{"compound": "BaLa3Y2ScHfO12", "space_group": "P21", "method": "DFT-r2SCAN", "magnetic moment [μB/atom]": 0.00}
{"compound": "LiLuO2", "space_group": "I4_1/amd", "method": "DFT-r2SCAN", "volume [Å³/atom]": 11.9}
{"compound": "Fe3Zn3As4", "space_group": "P-6m2", "method": "r2SCAN+rVV10", "volume [Å³/atom]": 17.0}
{"compound": "RbFeO2", "space_group": "P21", "method": "r2SCAN+U", "formation energy [eV/atom]": -1.71}
{"compound": "Na5LaO4", "space_group": "Pmmn", "method": "r2SCAN0", "formation energy [eV/atom]": -1.87}
{"compound": "Ni2ZrO5", "space_group": "R-3m", "method": "r2SCAN+U", "density [g/cm³]": 5.03, "energy above competing phases [meV/atom]": 354}
{"compound": "LaCr3As3", "space_group": "P2_1/m", "method": "r2SCAN+rVV10", "magnetic moment [μB/atom]": 0.00}
{"compound": "GaGe3N5", "space_group": "Pna2_1", "method": "DFT-r2SCAN", "density [g/cm³]": 5.35, "cohesive energy [eV/atom]": 4.49}
{"compound": "LaNbS4", "space_group": "P-1", "method": "r2SCAN+rVV10", "magnetic moment [μB/atom]": 0.00}
{"compound": "Y2CoSnO6", "space_group": "P2_1/m", "method": "r2SCAN+U+rVV10", "volume [Å³/atom]": 11.9}
{"compound": "NiPd2Cu5", "space_group": "I4/mmm", "system": "double counting: fixed, bands: r2scan, kelvin: 600", "method": "r2SCAN+DMFT at 600 K with a fixed double counting, paramagnetic", "paramagnet's gap by DMFT [eV]": 0.0, "mass enhancement by DMFT": 1.30, "electronic heat capacity coefficient γ by DMFT, per formula unit [mJ/(mol K²)]": 10.3, "paramagnet's largest lasting local moment along one axis by DMFT [μB]": 0.20, "largest instantaneous local moment along one axis by DMFT [μB]": 0.96}
{"compound": "MgNiFe2Mo2O8", "space_group": "C2/m", "method": "r2SCAN+U", "shear modulus [GPa]": 69, "Young's modulus [GPa]": 184}
{"compound": "L12 Pt3Sn", "method": "DFT-r2SCAN", "shear modulus [GPa]": 64, "Young's modulus [GPa]": 176}
{"compound": "BiGaO2", "space_group": "P2_1/c", "method": "r2SCAN+rVV10", "density [g/cm³]": 7.59, "energy above competing phases [meV/atom]": 187, "cohesive energy [eV/atom]": 4.26}
{"compound": "MgAl2Se4", "space_group": "Pnma", "method": "r2SCAN+rVV10", "energy to give off solid Se [eV per Se atom]": 1.70}
{"compound": "SrNiHf2O6", "space_group": "P2_1/m", "method": "r2SCAN+U", "density [g/cm³]": 7.69, "energy above competing phases [meV/atom]": 55}
{"compound": "Ni2ScRuO6", "space_group": "R3", "method": "r2SCAN+U", "bulk modulus [GPa]": 194}
{"compound": "BaFe2O4", "space_group": "Cc", "method": "r2SCAN+U", "bulk modulus [GPa]": 98}
{"compound": "ZnPd2SiO5", "space_group": "P222_1", "method": "DFT-r2SCAN", "formation energy [eV/atom]": -1.58}
{"compound": "YRuGaSb3", "space_group": "R3m", "method": "r2SCAN+rVV10", "formation energy [eV/atom]": -0.33}
{"compound": "Tl3LuCd4Zn6Mn2Sc2S18", "space_group": "P2/m", "method": "DFT-r2SCAN", "formation energy [eV/atom]": -1.15}
{"compound": "VZn3", "space_group": "P4/mmm", "method": "DFT-r2SCAN", "magnetic moment [μB/atom]": 0.00}
{"compound": "Rb3AsSe4", "space_group": "Pnma", "method": "DFT-HSE06", "volume [Å³/atom]": 36.2}
{"compound": "ZnMnSe2", "space_group": "Pmn21", "method": "DFT-HSE06", "magnetic moment [μB/atom]": 0.00}
{"compound": "GeV2O6", "space_group": "P4_2/mnm", "method": "DFT-r2SCAN", "shear modulus [GPa]": 139, "Young's modulus [GPa]": 353}
{"compound": "CuNiO3", "space_group": "R-3", "method": "DFT-r2SCAN", "largest atomic moment [μB]": 0.77, "magnetisation [T]": 0.26, "size of the spin polarisation at Fermi level [%]": 100}
{"compound": "CaMnAl2O6", "space_group": "P21/c", "method": "r2SCAN+U", "remark": "the magnetic order is undecided", "largest atomic moment [μB]": 2.67, "magnetisation [T]": 0.36, "lead of parallel spins over the best other order [meV per magnetic atom]": 0.0}
{"compound": "Zr2Mn5Sn3", "space_group": "I4/mmm", "method": "DFT-r2SCAN", "largest atomic moment [μB]": 4.10, "magnetisation [T]": 0.68, "size of the spin polarisation at Fermi level [%]": 25, "lead of parallel spins over the best other order [meV per magnetic atom]": -77}
{"compound": "Mn3CoP3", "space_group": "Pnma", "method": "r2SCAN+rVV10", "remark": "the magnetic order is undecided", "magnetic moment [μB/atom]": 0.00}
{"compound": "In4As2Se3", "space_group": "P-6m2", "method": "r2SCAN+rVV10", "formation energy [eV/atom]": -0.45}
{"compound": "MnF3", "space_group": "I4_1/a", "method": "r2SCAN+U", "magnetic moment [μB/atom]": 1.00}
{"compound": "AuSbTe3", "space_group": "P1", "method": "r2SCAN+rVV10", "calculated band gap [eV]": 0.00}